* Mg3S5SeZn3(0 1 0) surface (Cm), thickness t = 5.9 Å: mTASK IP 6.10 eV
* In2PSb, slab model of the (110) surface, ~9 Å thick, outermost P replaced by N: DFT (PBEsol) IP 4.73 eV
* InS3Sc, neutral vacant sulfur site (next to 2 In and 1 Sc) in a sheet, simulation box of 20 atoms: HSE06 hybrid DFT (remark: doubtful) IP 6.76 eV
* Ga2SeTe2 (Cc), (010) surface, 14.0 Å film: r2SCAN meta-GGA IP 5.35 eV
* CaRbSb(1 0 0) surface (P4/nmm), thickness t = 16.0 Å: DFT (PBEsol) IP 3.46 eV
* AuI6Tl(1 0 0) surface (C2/m), thickness t = 21.6 Å: HLE16 IP 7.25 eV
* Na2LiCoH6 (Fm-3m), (110) surface, 7.4 Å film: HSE06 hybrid DFT IP 6.25 eV
* Pb3Se5Sn2(11-20) surface (R-3m), thickness t = 8.5 Å: SCAN IP 4.59 eV
* SrPdF6 (R-3m), (11-20) surface, 3.6 Å film: DFT (PBEsol) IP 8.11 eV
* BeLiN(0 0 1) surface (P21/c), thickness t = 4.7 Å: r2SCAN+D3(BJ)-ATM IP 5.06 eV
* CoTeBr (C2/m), sheet, 3 layers: r2SCAN+rVV10 IP 5.39 eV
* Ga4SSe3 (Pmc21), freestanding sheet, 2-layer-thick film: HSE06+D3 (remark: doubtful) IP 6.23 eV